First-principles data

H-covered 4H-SiC(000-1) with bilayer steps, apart from the reacting sites, reaction GeH4(g) → GeH3* + H* (dissociative adsorption; GeH3 goes to the C atom and H to the Si atom) at an atom of a step's edge and a top atom bonded to it (bare Si and bare C), 2.62 nm² cell by HSE06-D3(BJ)//r²SCAN+rVV10 (remark: not checked against measurements) -> precursor-state adsorption energy before reaction (negative = bound) -0.51 eV, reaction energy relative to the separated reactants -3.08 eV
clean Si(001)-2×1 with rebonded SB steps, reaction H2O(g) → OH* + H* (dissociative adsorption) at two neighbouring rebonded atoms at a step's foot (bare Si and bare Si), 4.73 nm² cell by rev-vdW-DF2//r²SCAN+rVV10 (remark: not checked against measurements; the steps were kept buckled, though a level form with spins is lower in some methods) -> precursor-state adsorption energy before reaction (negative = bound) -0.80 eV